DFT results

According to r²SCAN, La6Mg19Al4 in F-43m, cubic has a shear modulus of 32 GPa and a Young's modulus of 77 GPa.
According to r²SCAN, Mg15Te4Se11 in P-3m1 has a computed least direct gap of 1.78 eV.
According to band alignment in DD-RSH-CAM (as a correction to r²SCAN+rVV10), a (010) slab of Ac2GaN3 in C2/c, monoclinic (against: GaN) (remark: about 1.3 eV more on a face of like energy) has a barrier for holes from GaN by DD-RSH-CAM of -4.07 eV and a limiting barrier from GaN by DD-RSH-CAM of -4.07 eV.
At the r²SCAN level, a (302) slab of Bi2Ge2S5 in Pnma, orthorhombic (remark: may be polar) shows a surface energy of 0.24 J/m².